DFT results

When an In-on-Zn substitution (InZn) (site 4 of 4) in MgCdZn4O6 (space group P3m1) (1-in-12 replacement) is calculated with LAK (remark: doubtful: it includes the strain energy of another functional's geometry), the substitution energy is 0.57 eV.

We ran PBEsol on a Cd-on-Ga substitution (CdGa) in YGa2 (space group P6/mmm) (1-in-16 replacement) and found that its electronic DOS in a window of about ±0.4 eV centered on the Fermi energy is 0.436 states/eV per atom.